First-principles data

vanadium chloride VCl3 (#148) by MACE-MPA-0 (machine-learned potential) (remark: doubtful: it includes the strain energy of another functional's geometry) => ΔHf -1.38 eV per atom; vs observed: formation enthalpy -580.7 kJ/mol (298 K)
Ag3TeS3 (#11), neutral S-site vacancy (site 1 of 3), 28-atom supercell by HSE06 => electronic density of states near the Fermi level (within about 0.4 eV) 0.227 states/eV per atom
A15 Nb3Si, Nb-site Mn, on 1 of 24 sublattice sites by r2SCAN => ΔE_sub 0.67 eV
manganese iron germanide MnFe2Ge (#216), (110) surface plane, 4.0 Å thick film by PBEsol+SOC => net magnetic moment μ 1.90 μB per atom
InAl4AsSb4 (Imm2) by r2SCAN => ΔHf -0.30 eV per atom
sodium rhenium fluoride NaReF6 (#225) by r2SCAN => ΔHf -2.56 eV per atom
MoGeSi (#123) by SG4 => electronic density of states near the Fermi level (within about 0.4 eV) 0.187 states/eV per atom
Ca-Mg-Cu compound CaMgCu (#157), neutral Ca self-interstitial, 27-atom supercell by LDA => electronic density of states near the Fermi level (within about 0.4 eV) 0.609 states/eV per atom
UScS3 (Cmcm), Y substituting for Sc, 1 in 6 by PBEsol => lattice parameter a 3.637 Å, b-axis lattice constant 12.10 Å, c 9.170 Å, mean dopant–neighbour distance over the 6 closest atoms 2.644 Å, relative variation of the volume per atom 2.629 %
hafnium titanium carbide Hf4Ti4C5 (#160), C-site Si (site 3 of 3), on 1 of 10 sublattice sites by HISS => electronic density of states near the Fermi level (within about 0.4 eV) 0.324 states/eV per atom
MgScZr, (100) film, about 8 Å thick, with Cd for the outermost Mg by r2SCAN => electronic density of states near the Fermi level (within about 0.2 eV) 0.892 states/eV per atom
scandium hafnium tantalum nitride Sc4Hf3TaN8 (#166), N-site O (next to 3 Hf and 3 Sc), on 1 of 16 sublattice sites by MACE-MPA-0 (machine-learned potential) => ΔE_sub -1.68 eV
yttrium nickel telluride Y2Ni2Te (#187), (11-20) surface plane, 6.0 Å thick film by r²SCAN+rVV10 => work function 3.76 eV
Mo2C (R-3m), (11-20) surface, 8.9 Å film by LDA (remark: doubtful: it includes the strain energy of another functional's geometry) => specific surface energy 3.81 J m-2
InGa3PAs3 (P3m1), Se substituting for P, 1 in 4 by LDA (remark: doubtful: it includes the strain energy of another functional's geometry) => ΔE_sub 0.16 eV
strontium manganese iron oxide Sr3Mn2FeO9 (#156), neutral Sr-site vacancy (site 2 of 3), 45-atom supercell by r2SCAN => mean radial shift ⟨Δr⟩ of the defect's first neighbours (negative if inward) 0.069 Å, maximum host-atom displacement Δr_max 0.101 Å
palladium bismuth arsenide PdBiAs (#198), (001) surface plane, 12.7 Å thick film by SCAN+rVV10 => electronic density of states near the Fermi level (within about 0.2 eV) 0.372 states/eV per atom
uranium molybdenum carbide UMoC2 (#62), (001) surface plane, 5.5 Å thick film by HSE06 (remark: doubtful: it includes the strain energy of another functional's geometry) => specific surface energy 3.25 J m-2
Rh2Pt (Pnma), (100) surface, 10.8 Å film by LDA => electronic density of states near the Fermi level (within about 0.2 eV) 1.796 states/eV per atom
Cr-Fe compound Cr2Fe (#69), (010) surface plane, 9.7 Å thick film by MEAM (force field) => specific surface energy 2.24 J m-2
ordered Cs0.5K0.5NaTe (#164), (11-20) surface plane, 10.7 Å thick film by WC => IP 3.59 eV
Ag-Cu-Ga compound AgCuGa4 (#123), Ag-site Zn, on 1 of 4 sublattice sites by HSE06 (remark: doubtful: it includes the strain energy of another functional's geometry) => ΔE_sub 0.03 eV
Cd4AsSe2I (I-42m), (100) surface, 15.6 Å film by optPBE-vdW => E_vac − E_CBM 4.37 eV
vanadium cobalt gallium selenide V3CoGaSe8 (#160), neutral vanadium-site vacancy, 26-atom supercell by PBEsol+DMFT => largest persistent d-electron local moment in the paramagnet 0.833 μ_B, largest instantaneous d-shell magnetic moment 1.954 μ_B